DFT results

[r2SCAN meta-GGA] NbMoW2Ru4Co8 (I4mm), at 2.5 GPa: (V − V_0)/V_0 = -0.837 %
[HSE06 hybrid DFT] LiCa2AgCl6 (No. 146), at 1 GPa: (V − V_0)/V_0 = -3.063 %
[r2SCAN meta-GGA] Nb3ZnIn2 (No. 123), at 9 GPa: (V − V_0)/V_0 = -5.408 %
[HSE06+D3] Kr (No. 194), at 1.5 GPa: (V − V_0)/V_0 = -27.63 %
[r2SCAN meta-GGA] Ba2AuCuAs2 (No. 187), at 2 GPa: (V − V_0)/V_0 = -3.249 %
[r2SCAN meta-GGA] ScHfN (No. 187), at 7.5 GPa: (V − V_0)/V_0 = -4.836 %
[GGA-PBEsol] Cd2ZnS2Se (No. 156), at 6 GPa: (V − V_0)/V_0 = -7.852 %
[HSE06 hybrid DFT] wurtzite GaP, at 2 GPa: (V − V_0)/V_0 = -2.122 %
[r²SCAN+D3(BJ)] 1T-VS2 (No. 164), at 3 GPa: (V − V_0)/V_0 = -5.451 %
[GGA-PBEsol] CdO (No. 186), at 4 GPa: (V − V_0)/V_0 = -3.457 %
[r2SCAN meta-GGA] PbNbNO2 (P4/mmm), at 6 GPa: (V − V_0)/V_0 = -2.728 %
[r2SCAN meta-GGA] LaZn3Al (No. 107), at 4 GPa: (V − V_0)/V_0 = -4.624 %
[GGA-PBEsol] Ni5Co2Sn (No. 139), at 2.5 GPa: (V − V_0)/V_0 = -1.179 %
[GGA-PBEsol] SmNiRuGe2 (No. 119), at 4.5 GPa: (V − V_0)/V_0 = -3.469 %
[HSE06 hybrid DFT] TlLi2BiCl6 (No. 148), at 2 GPa: (V − V_0)/V_0 = -9.526 %
[GGA-PBEsol] TaMnPd6 (No. 123), at 15 GPa: (V − V_0)/V_0 = -6.078 %